Simulation summary

GGA-PBEsol run on A-type yttria finished: E_f = -3.65 eV per atom [experiment: Y2O3 (Ia-3): formation enthalpy -1905.3 kJ/mol, or -3.9494 eV/atom (298 K)]
GGA-PBEsol run on Ag-Cu-Sn compound Ag5CuSn2 [P21/m, no. 11] finished: E_f = -0.02 eV per atom
PW91 run on YNbO4 [P2/c] (remark: doubtful: it includes the strain energy of another functional's geometry) finished: E_f = -3.19 eV per atom
GGA-PBEsol run on magnesium cadmium zinc oxide Mg2CdZnO4 [C2/m, no. 12] finished: E_f = -1.98 eV per atom